We ran DFT-r2SCAN on orthorhombic Ge1 La2 Rh2 Sn3 (Amm2, #38) and found that its average volume per atom is 24 Å3/atom.
We ran DFT-r2SCAN on hexagonal B3 C1 Ta5 (P63/mcm, #193) and found that its average volume per atom is 12 Å3/atom.
We ran DFT-PBE on tetragonal F4 Pb1 Tl2 (I4/mmm, #139) and found that its average volume per atom is 23 Å3/atom.
When triclinic Br1 Cl5 Pd3 (P-1, #2) is calculated with r2SCAN+rVV10, the average volume per atom is 24 Å3/atom.